compound	system	theory	remark	result
MoI4 adsorbed on Si-terminated Mo3Si(110) precovered with 3.7 N(CH3)2 per nm²	1.35 nm² cell	RPBE//rev-vdW-DF2	the same calculation in rev-vdW-DF2 missed its lab check on clean surfaces; the layer rearranges into a higher form than its reference, and a lower one may exist; it may split as it lands; the search may have missed a lower arrangement of the layer	ΔE$_{ads}$ relative to the clean surface (positive = weaker adsorption) 3.70 eV
Hf$_{0.5}$Zr$_{0.5}$O$_{2}$ (polar orthorhombic, No. 29) doped with Sr and Nb on 6.25% and 12.5% of the cation sites respectively	no applied stress, random alloy modelled by one Hf$_{13}$Zr$_{13}$Nb$_{4}$Sr$_{2}$O$_{64}$ SQS, single-domain, axis convention: 1 the longest axis, 3 parallel to P on the fluorite-referenced branch	r2SCAN+rVV10	not checked against measurements	e33 piezoelectric coefficient -1.26 C/m2; e31 piezoelectric coefficient -2.17 C/m2; e32 piezoelectric coefficient -2.13 C/m2; e15 piezoelectric coefficient -0.16 C/m2; e24 piezoelectric coefficient 0.98 C/m2
clean α-Al$_{2}$O$_{3}$(0001) surface	C atom (bonded to 3 H and B, and to Al of the surface) of intact adsorbed BMe3, adsorbed at a surface density of 0.73 × 10¹⁴ per cm²	r2SCAN+rVV10	-	length of the shortest carbon–hydrogen bond 1.09 angstrom; max. C-H bond distance 1.12 angstrom; length of the C–B bond 1.72 angstrom; interatomic distance of the C-Al bond (adsorbate to substrate) 2.13 angstrom; vertical distance above the highest heavy atom of the adsorbate-free surface 2.3 angstrom
amorphous phase of In-Ga-Zn-O with 3:2:1 cation stoichiometry	O atom (bonded to 3 In; 3.09 Å from the defect) at an O vacancy holding two H (charge +2; as one H on metal and a hydroxyl; the missing O was bonded to 3 In and 1 Ga; nearest metals In at 2.1 Å, In at 2.2 Å, Ga at 2.4 Å, In at 2.4 Å and Ga at 3.7 Å)	r2SCAN	such values missed their lab check; a learned potential made the glass	C_Q(¹⁷O) 5.33 MHz; quadrupolar asymmetry 0.29